Computed values

SG4 gives TiPtO4 in I4_1md (lattice fixed to that of SnPtO4) a calculated band gap of 0.42 eV.
DFT (r2SCAN) gives KTlCu2Br4 in I222 a hole mass (harmonic mean over directions) of 2.094 m_e and a highest zone-centre vibration of the computed cell of 299.4 cm⁻¹.
DFT (r2SCAN) gives HfCu3S4 in P-43m (lattice fixed to that of HfAg3S4) a lowest optical phonon at the zone centre (negative if imaginary) of -97.14 cm⁻¹.
optB88-vdW gives Al3BN2P2 in Cm (lattice fixed to that of Al3BN2As2) a calculated band gap of 0.54 eV.
GFN1-xTB (tight binding) gives VTi2SiC4 in P3m1 (remark: without LO-TO splitting) a top optical phonon of 754 cm⁻¹.
hybrid DFT (HSE06) predicts that Cd2ZnS3 in P6_3mc has an energy of formation of -0.82 eV per atom.
hybrid DFT (HSE06) predicts that beta-NaFeO2-type ZnGeN2 has a calculated smallest direct gap of 3.287 eV. Experiment gives it a band gap of 3.4 eV (direct).
DFT (r2SCAN) predicts that PdRh2 in P-3m1 has a density of 12.25 g/cm³, a mean distance to the nearest neighbour of 2.667 Å, a lattice constant a of 2.711 Å, a lattice constant c of 6.650 Å and a mean distance from the Pd site to its 12 nearest neighbours of 2.730 Å.
hybrid DFT (HSE06) gives Zr2TiGeO8 in C222 (remark: doubtful: it includes the strain energy of another functional's geometry) an energy of formation of -2.95 eV per atom.
DFT (r2SCAN) gives TiRhPtIn in I-4m2 a calculated band gap of 0.00 eV.
BLYP predicts that Ga2AlP2As in I-4m2 has a calculated band gap of 1.41 eV.
vdW-DF2 predicts that Ag2CdGeSe3Te in Cm (+0.8% (010) biaxial strain) has a lowest optical phonon at the zone centre (negative if imaginary) of 23.37 cm⁻¹.
DFT (r2SCAN) gives Al4P3As in Amm2 a longest distance from Al to its first shell of neighbours of 2.433 Å.
PET-MAD-S 1.6 (machine-learned potential) gives ordered KCuSe0.75S0.25 in Imm2 a volume of 23.6 Å³ per atom.
LDA+SOC predicts that NaCd2InSe2S2 in Fmm2 has a calculated band gap of 0.92 eV.
DFT (LDA) predicts that YInSTe in R3m has a volume of 27.6 Å³ per atom.
DFT (r2SCAN) predicts that Hf2PdPt3 in P4mm has a volume of 17.1 Å³ per atom.
DFT-PBEsol predicts that Nb6CN2 in P312 has an elastic constant C33 of 462.8 GPa, an elastic constant C44 of 147.3 GPa, a Poisson's ratio (Hill average) of 0.277, a longitudinal speed of sound in a polycrystal of 7.473 km/s, a transverse speed of sound in a polycrystal of 4.153 km/s and an elastic Debye temperature of 580.6 K.
r2SCAN-L predicts that YHfAg4 in Cmmm has a calculated band gap of 0.00 eV.
DFT-PBEsol predicts that LaCuP in P6_3/mmc has a resistivity at 300 K of 50.4 μΩ cm.
DFT-PBEsol predicts that Ag2Au2Sn in Cm has an energy of formation of -0.08 eV per atom.
PET-OMat-S (machine-learned potential) gives SrMoSe4 in I4_1/a (remark: without LO-TO splitting) a top optical phonon of 339 cm⁻¹.
DFT (r2SCAN) gives ordered Cs0.5Rb0.5AgTe in P-3m1 a lowest optical phonon at the zone centre (negative if imaginary) of 35.82 cm⁻¹.
EV93 gives ordered In0.6Al0.4P0.8Sb0.2 in R3m a hole mass (harmonic mean over directions) of 0.287 m_e.
DFT (r2SCAN) predicts that C40 CrSi2 in P6222 (-3% biaxial strain in the (0001) plane) has an energy relative to the unstrained cell of 33.75 meV/atom and a mean in-plane stress, positive in tension of -16.63 GPa.
DFT-PBEsol gives ordered Cs1.5Rb0.5CuAs0.5P0.5 in Pm (remark: doubtful) a mean electronic relative permittivity of 7.231 and a long-wavelength refractive index (mean over directions) of 2.689.
DFT (r2SCAN) gives Ta4Ru3 in P6/mmm an energy of formation of -0.17 eV per atom.
DFT (r2SCAN) predicts that ordered HgS0.5Se0.5 in P-4m2 has a lowest optical phonon at the zone centre (negative if imaginary) of 11.95 cm⁻¹.
DFT-PBEsol predicts that Ba2GaNbO6 in Fm-3m (+3% biaxial strain parallel to (111), zero out-of-plane strain) has a lowest optical phonon at the zone centre (negative if imaginary) of 104.9 cm⁻¹, a mean electronic relative permittivity of 5.207, a long-wavelength refractive index (mean over directions) of 2.282 and a birefringence (extraordinary less ordinary index) of -0.017.
DFT (r2SCAN) predicts that InCu2Sb in R-3m (remark: without LO-TO splitting) has a top optical phonon of 156 cm⁻¹.
EV93 predicts that ordered Mg0.8Zn0.2S in I4/m has a calculated band gap of 2.29 eV.
optB88-vdW gives K2PBr5 in C2 (remark: doubtful: it includes the strain energy of another functional's geometry) an energy of formation of -1.25 eV per atom.